As measured, BaS (Fm-3m) has a band gap of 3.78 eV. When BaS (P63/mmc) is calculated with DD-r2SCANH, the calculated band gap is 3.45 eV.

We ran HSE on Cu2InGaSe4 (I-42m) and found that its calculated band gap is 0.85 eV.

When Rb2K2BeAs2 (rubidium potassium beryllium arsenide) (R-3m, #166) is calculated with HSE, the calculated band gap is 1.35 eV.

As measured, unstrained CeO2 (cubic, Fm-3m) has a band gap of 3.2 eV. When ceria (CeO2) (Fm-3m) (+1% biaxial strain in the (001) plane) is calculated with LAK, the calculated band gap is 2.06 eV.

We ran DD-r2SCANH on Na2CdSTe (P3m1, #156) (shear strain of +3.38% between the [1-100] and [0001] directions) and found that its calculated band gap is 2.81 eV.

When Mg2BeZnS4 (magnesium beryllium zinc sulfide) (R3m, #160) (lattice parameters set to Mg2BeCdS4 values) is calculated with r²SCAN, the calculated band gap is 3.12 eV.

We ran v2-sregTM on the Sc-Ir-Ag compound Sc2IrAg (Fm-3m, #225) and found that its calculated band gap is 0.00 eV.

When the Ti-Pd-Pt compound Ti6PdPt (Pm-3, #200) is calculated with SCAN+rVV10, the calculated band gap is 0.00 eV.

When the Cs-Li-Bi compound CsLi5Bi2 (P3m1, #156) is calculated with B1WC, the calculated band gap is 0.56 eV.

When the Pd-Co compound PdCo8 (I4/mmm, #139) ((001)-plane biaxial strain: +1%) is calculated with HSEsol, the calculated band gap is 0.00 eV.

We ran LAK on RbAgTl2BrCl3 (Pm, #6) (lattice parameters set to RbKTl2BrCl3 values) and found that its calculated band gap is 3.02 eV.

We ran HSE on the Ru-Ag compound RuAg4 (R-3m, #166) (lattice parameters set to RuPt4 values) and found that its calculated band gap is 0.00 eV.

We ran DD-r2SCANH on NaBeP (sodium beryllium phosphide) (P6_3/mmc, #194) and found that its calculated band gap is 2.49 eV.

We ran GGA-PBEsol on the Nb-W-Al compound Nb6WAl (Pm-3, #200) and found that its calculated band gap is 0.00 eV.

We ran HSE on layered LiNbO2 and found that its calculated band gap is 2.42 eV.

In experiments on unstrained Mo (Im-3m), the band gap is 0 eV (a metal, no gap). When Mo (+1.5% strain applied along the [001] axis) is calculated with AM05, the calculated band gap is 0.00 eV.